DFT results

crystal & symmetry & theory & result \\
\hline
LaAgCdAs2 & P3m1, no. 156 & r2SCAN+rVV10 & density 7.06 g/cm³; energy above competing phases -14 meV/atom; cohesive energy 3.80 eV/atom \\
SbAsP2Se6 & P1, no. 1 & vdW-DF-cx & density 4.88 g/cm³; energy above competing phases 33 meV/atom \\